Calculated properties

Compound & Space group & System & Method & Remark & Result \\
\hline
GaN & - & V_Ga-B_Ga complex, charge -1, spin 1, about C1 symmetry, nucleus: Ga with 4 N at 1.92 to 1.95 Å, 3.98 Å from the atom with the most spin & HSE & the isotropic part lacks core polarization & isotropic hyperfine parameter a(⁶⁹Ga) -48.3 MHz; dipolar hyperfine coupling T(⁶⁹Ga) (A∥ = A_iso + 2T) 1.62 MHz \\
amorphous InGaZnO4 of low density (4.75 g/cm³) & - & In atom (neighbours O at 2.08, 2.09, 2.11 and 2.12 Å; H at 2.00 Å; nearest metal Zn at 3.13 Å; 2.0 Å from the defect) at an O vacancy holding two H (charge +1; as two H on metals; the missing O was bonded to 2 In and 1 Ga; nearest metals Ga at 1.7 Å, In at 2.0 Å, In at 2.4 Å, Ga at 3.3 Å and Zn at 3.9 Å) & HSE06 on r2SCAN geometries & a learned potential made the glass; the structure isn't a minimum in HSE06; this method's Ga and In couplings were 30 to 70% too small in two measured radicals; the isotropic part lacks core polarization; this form is never the stable one in HSE06 & ¹¹⁵In Fermi contact hyperfine coupling -56.6 MHz; smallest-magnitude principal value of the ¹¹⁵In hyperfine tensor -55.4 MHz; middle eigenvalue of the In-115 hyperfine matrix (ordered by magnitude) -56.8 MHz; ¹¹⁵In hyperfine coupling tensor principal component (largest in magnitude) -57.5 MHz \\
Ru(0001) (clean surface) & - & bis(ethylcyclopentadienyl)ruthenium adsorbed on a full inhibitor layer of butylphosphonic acid (bound by BuPO3H2 → PC4H10O3* + ½ H2; 5.7 per nm²), less one molecule per cell,, 1.57 nm² surface unit cell & r2SCAN+rVV10 & the reference layer relaxed to a lower form & shortest H(molecule)–H(inhibitor) distance 2.12 Å; elevation of the precursor's Ru above the highest non-hydrogen atom of the undisturbed layer 2.4 Å; net QTAIM (Bader) charge of the adsorbed species 0.01 e \\
Zr4Al3 & P6/mmm & (10-10) top surface, current along [0001], single crystal with fully diffuse surfaces & r2SCAN + a Boltzmann size-effect model & not checked against measurements; its bulk resistivity comes from a calculation that missed its lab check & square-wire resistivity at 295 K and 5 nm linewidth 20.8 μΩ cm; square-wire resistivity at 295 K and 10 nm linewidth 18.0 μΩ cm; square-wire resistivity at 295 K and 20 nm linewidth 16.4 μΩ cm \\
hydrogenated amorphous silicon carbide (SiC:H) with 42% H (modelled as Si40C44H60) & - & one Xe atom, at one cell's bottleneck, centred 1.04 Å from the nearest atom of the undisturbed glass, closest contact Xe to H 2.36 Å & rev-vdW-DF2 on r2SCAN+rVV10 geometries & not checked against measurements; the glass is a bond-switching model; the top is approximate, as no saddle converged & permeation activation energy EP (maximum along the most favorable pathway through the glass, measured from the free gas) 4.19 eV; overall diffusion barrier along the optimal minimum-energy path (MEP) through the glass, referenced to the lowest-energy site 3.51 eV \\
fluorinated α-Al2O3(1-102), with 8.2 terminal F and 8.2 bridging F per nm² & - & band of the Al-F stretch of F bonded to Al (mixed with the motion of the slab's own bonds; the higher in wavenumber of 2 such; one mode per cell), 1.2 nm² supercell & r2SCAN+rVV10 & - & d_avg of the bonds involved in the stretching mode 1.625 Å; longitudinal interatomic force constant (Cartesian IFC) of the bond 31.3 eV/Å² \\
gas-phase dissociation TiF2(NMe2)⁻ → TiF2⁻ + NMe2 & - & - & ωB97M-V//ωB97X-D3(BJ) & not checked against measurements; a ground state's spin is unsure & dissociation energy (T = 0 K) 3.02 eV \\
NH3* → NH2* + H* on acac-precovered Rh(111) (1.3 acac/nm²) & - & 1.57 nm² cell, acac: acetylacetonate & harmonic transition-state theory on RPBE//rev-vdW-DF2 & - & log10(kf/s⁻¹) at 200 °C -0.8; log10(kf/s⁻¹) at 300 °C 1.6; log10(kf/s⁻¹) at 400 °C 3.4; log₁₀(k_−1/s⁻¹), reverse step, per site with θ = 1 for each reacting adsorbate, T = 300 °C 4.6 \\